Calculated properties

With HSE06 on r2SCAN+rVV10 geometries, we obtain for antipolar orthorhombic (Pbca) ZrO2 with Nb on 3.12% of the cation sites and N on 1.56% of the anion sites (stress-free, one quasi-random Zr31NbO63N cell) (remark: not checked against measurements) an offset of the highest occupied level from that of the polar Pca2_1 phase, aligned at the anions of 0.18 eV and a conduction-band-minimum shift from the polar Pca21 phase's value, anion-aligned of 0.05 eV.
Calculations on antipolar Pbca-ZrO<sub>2</sub> with 6.25% of the host cations replaced by gadolinium and 6.25% by niobium (fully relaxed, single Zr<sub>28</sub>Gd<sub>2</sub>Nb<sub>2</sub>O<sub>64</sub> SQS) with HSE06 on r2SCAN+rVV10 geometries (remark: not checked against measurements; 4f levels left out) yield an offset of the highest occupied level from that of the polar Pca2_1 phase, aligned at the anions of -0.12 eV and a conduction-band-minimum shift from the polar Pca21 phase's value, anion-aligned of -0.10 eV.
Calculations on antipolar Pbca-ZrO<sub>2</sub> with 6.25% of the host cations replaced by lutetium and 6.25% by niobium (fully relaxed, single Zr<sub>28</sub>Lu<sub>2</sub>Nb<sub>2</sub>O<sub>64</sub> SQS) with HSE06 on r2SCAN+rVV10 geometries (remark: not checked against measurements) yield an offset of the highest occupied level from that of the polar Pca2_1 phase, aligned at the anions of -0.13 eV and a conduction-band-minimum shift from the polar Pca21 phase's value, anion-aligned of -0.10 eV.
With HSE06 on r2SCAN+rVV10 geometries, we obtain for HfO<sub>2</sub> with the monoclinic P21/c structure, Yb acceptors on 12.5% of the cation sublattice, O-site vacancies (3.12%) providing charge compensation (fully relaxed, single Hf<sub>28</sub>Yb<sub>4</sub>O<sub>62</sub> SQS) (remark: not checked against measurements; 4f levels left out) an offset of the highest occupied level from that of the polar Pca2_1 phase, aligned at the anions of -0.02 eV and a conduction-band-minimum shift from the polar Pca21 phase's value, anion-aligned of -0.23 eV.
Calculations on antipolar orthorhombic (Pbca) HfO2 with Y on 6.25% of the cation sites, compensating vacancies on 1.56% of the O sites and uncompensated vacancies on 3.12% of the O sites (stress-free, one quasi-random Hf30Y2O61 cell) with HSE06 on r2SCAN+rVV10 geometries (remark: not checked against measurements; an electronic state is unsure) yield an offset of the highest occupied level from that of the polar Pca2_1 phase, aligned at the anions of 0.11 eV and a conduction-band-minimum shift from the polar Pca21 phase's value, anion-aligned of 0.74 eV.
With HSE06 on r2SCAN+rVV10 geometries, we obtain for oxygen-deficient antipolar Pbca ZrO<sub>2</sub> with cation fractions of 3.12% Al and 3.12% Gd compensated by vacancies at 1.56% of the oxygen positions (fully relaxed, single Zr<sub>30</sub>AlGdO<sub>63</sub> SQS) (remark: not checked against measurements; 4f levels left out) an offset of the highest occupied level from that of the polar Pca2_1 phase, aligned at the anions of -0.12 eV and a conduction-band-minimum shift from the polar Pca21 phase's value, anion-aligned of 0.08 eV.
Calculations on 75 cat.% Zr-doped tetragonal HfO<sub>2</sub> (P42/nmc), dopants filling adjacent cation planes in turn normal to the polar-phase c axis (supercell of Zr<sub>24</sub>Hf<sub>8</sub>O<sub>64</sub>, σ<sub>ij</sub> = 0 for all components) with HSE06 on r2SCAN+rVV10 geometries (remark: not checked against measurements) yield an offset of the highest occupied level from that of the polar Pca2_1 phase, aligned at the anions of -0.21 eV and a conduction-band-minimum shift from the polar Pca21 phase's value, anion-aligned of 0.03 eV.
Calculations on ZrO<sub>2</sub>, tetragonal, S.G. P42/nmc, cation sites 12.5% Sc and 12.5% Ta (fully relaxed, single Zr<sub>24</sub>Sc<sub>4</sub>Ta<sub>4</sub>O<sub>64</sub> SQS) with HSE06 on r2SCAN+rVV10 geometries (remark: not checked against measurements) yield an offset of the highest occupied level from that of the polar Pca2_1 phase, aligned at the anions of -0.20 eV and a conduction-band-minimum shift from the polar Pca21 phase's value, anion-aligned of 0.19 eV.